Simulation summary

According to r2SCAN+rVV10, Tl₂Ge₃Cl₈ [C2/m] has a volume of 28.7 Å³/atom.
At the r2SCAN meta-GGA level, Ru2AlSn [Fm-3m] shows a volume of 14.8 Å³/atom.
According to r2SCAN+rVV10, Ra₂AgBr₆ [P2₁/c] has a volume of 34.0 Å³/atom.
According to r2SCAN+U, Cr₃Nb(PO₄)₆ [R3] has a volume of 12.8 Å³/atom.